Simulation summary

Task: estimate the PBEsol (partly with r2SCAN force constants) + T-matrix and Boltzmann transport result for substitutional Ta on the In site in indium gallium zinc oxide (ZnInGaO4) (R3m) (ordered model, q = +2, n_def = 1×10²⁰ cm⁻³, without phonon-carrier scattering) (remark: the same calculation in r2SCAN missed its lab check on dopants that give free carriers; the real, disordered material conducts heat much less well).
Answer: average defect scattering rate of 2 THz phonons from mass contrast alone 8.4 ns⁻¹

Task: estimate the r2SCAN + T-matrix and Boltzmann transport result for substitutional In on the Zn site in cubic zinc telluride (+1 charge state, 1 × 10²⁰ defects per cm³, excluding phonon scattering by free carriers) (remark: this method missed its lab check on dopants that give free carriers; the change in the bonds probably reaches beyond the atoms calculated).
Answer: average defect scattering rate of 0.5 THz phonons from mass contrast alone 0.015 ns⁻¹, average defect scattering rate of 1 THz phonons from mass contrast alone 0.58 ns⁻¹, average defect scattering rate of 1.5 THz phonons from mass contrast alone 11 ns⁻¹ and average defect scattering rate of 2 THz phonons from mass contrast alone 7.6 ns⁻¹

Q: What does r2SCAN + T-matrix and Boltzmann transport give for substitutional Mg on the C site in 3C-silicon carbide (F-43m) (q = 0, Mg displaced into an interstitial–vacancy-like geometry, n_def = 1 × 10²⁰ cm⁻³) (remark: this method missed its lab check)?
A: The average defect scattering rate of 2 THz phonons from mass contrast alone is 0.013 ns⁻¹, the average defect scattering rate of 3 THz phonons from mass contrast alone is 0.070 ns⁻¹, the average defect scattering rate of 4 THz phonons from mass contrast alone is 0.25 ns⁻¹, the average defect scattering rate of 6 THz phonons from mass contrast alone is 1.7 ns⁻¹, the average defect scattering rate of 8 THz phonons from mass contrast alone is 8.9 ns⁻¹ and the average defect scattering rate of 12 THz phonons from mass contrast alone is 7.6 ns⁻¹.

Q: What does HSE06 (partly with r2SCAN force constants) + T-matrix and Boltzmann transport give for substitutional P on the O site in monoclinic hafnia (threefold-coordinated O site, charge state +1, P relaxed off-site into an interstitial–vacancy-like configuration, free-carrier scattering neglected, defect concentration 1×10²⁰ cm⁻³) (remark: the same calculation in r2SCAN missed its lab check on dopants that give free carriers; the host's anharmonic force constants fit less well than usual)?
A: The average defect scattering rate of 1.5 THz phonons from mass contrast alone is 0.0088 ns⁻¹, the average defect scattering rate of 2 THz phonons from mass contrast alone is 0.028 ns⁻¹, the average defect scattering rate of 3 THz phonons from mass contrast alone is 0.19 ns⁻¹, the average defect scattering rate of 4 THz phonons from mass contrast alone is 1.9 ns⁻¹, the average defect scattering rate of 6 THz phonons from mass contrast alone is 15 ns⁻¹ and the average defect scattering rate of 8 THz phonons from mass contrast alone is 25 ns⁻¹.

Q: What does PBEsol (partly with r2SCAN force constants) + T-matrix and Boltzmann transport give for Si on Zn's site in zinc-blende ZnSe (F-43m) (charge +2, no free-carrier scattering, 1e20 defects/cm³) (remark: the same calculation in r2SCAN missed its lab check on dopants that give free carriers)?
A: The average defect scattering rate of 0.5 THz phonons from mass contrast alone is 0.0064 ns⁻¹, the average defect scattering rate of 1 THz phonons from mass contrast alone is 0.13 ns⁻¹, the average defect scattering rate of 1.5 THz phonons from mass contrast alone is 1.2 ns⁻¹, the average defect scattering rate of 2 THz phonons from mass contrast alone is 8.8 ns⁻¹ and the average defect scattering rate of 3 THz phonons from mass contrast alone is 31 ns⁻¹.

Q: What does PBEsol (partly with r2SCAN force constants) + T-matrix and Boltzmann transport give for Be on Ga's site in β-Ga2O3 (C2/m) (tetrahedral Ga site, charge +1, no free-carrier scattering, 1e20 defects/cm³) (remark: the same calculation in r2SCAN missed its lab check on dopants that give free carriers; the longest shear waves are probably too slow)?
A: The average defect scattering rate of 1 THz phonons from mass contrast alone is 0.065 ns⁻¹.

Task: estimate the PBEsol (partly with r2SCAN force constants) + T-matrix and Boltzmann transport result for substitutional Cr on the Zn site in wurtzite zinc(II) oxide (P6_3mc) (charge state +1, 3 unpaired electrons, free-carrier scattering neglected, defect concentration 1 × 10²⁰ cm⁻³) (remark: the same calculation in r2SCAN missed its lab check on dopants that give free carriers; leaves out scattering by the defect's spin or reorientation; the force constants are rough; sensitive to a small gap between the defect's levels).
Answer: average defect scattering rate of 1.5 THz phonons from mass contrast alone 0.042 ns⁻¹, average defect scattering rate of 2 THz phonons from mass contrast alone 0.15 ns⁻¹, average defect scattering rate of 3 THz phonons from mass contrast alone 2.0 ns⁻¹ and average defect scattering rate of 4 THz phonons from mass contrast alone 3.9 ns⁻¹

Q: What does r2SCAN + T-matrix and Boltzmann transport give for substitutional La on the In site in bixbyite indium(III) oxide (Ia-3) (In(C2) site, q = +2, without phonon-carrier scattering, n_def = 1e20 cm⁻³) (remark: this method missed its lab check on dopants that give free carriers; rough, as an atom is too loosely held to be harmonic)?
A: The average defect scattering rate of 0.5 THz phonons from mass contrast alone is 0.00070 ns⁻¹, the average defect scattering rate of 1 THz phonons from mass contrast alone is 0.012 ns⁻¹, the average defect scattering rate of 1.5 THz phonons from mass contrast alone is 0.066 ns⁻¹, the average defect scattering rate of 2 THz phonons from mass contrast alone is 0.26 ns⁻¹, the average defect scattering rate of 3 THz phonons from mass contrast alone is 2.2 ns⁻¹ and the average defect scattering rate of 4 THz phonons from mass contrast alone is 4.7 ns⁻¹.

Q: What does HSE06 (partly with r2SCAN force constants) + T-matrix and Boltzmann transport give for substitutional Ta on the In site in hexagonal indium(III) nitride (+2 charge state, 1 × 10²⁰ defects per cm³, excluding phonon scattering by free carriers) (remark: the same calculation in r2SCAN missed its lab check on dopants that give free carriers; from a small supercell, whose images affect the defect strongly)?
A: The average defect scattering rate of 0.5 THz phonons from mass contrast alone is 0.0061 ns⁻¹, the average defect scattering rate of 1 THz phonons from mass contrast alone is 0.11 ns⁻¹, the average defect scattering rate of 1.5 THz phonons from mass contrast alone is 0.74 ns⁻¹, the average defect scattering rate of 2 THz phonons from mass contrast alone is 3.9 ns⁻¹, the average defect scattering rate of 3 THz phonons from mass contrast alone is 21 ns⁻¹ and the average defect scattering rate of 4 THz phonons from mass contrast alone is 14 ns⁻¹.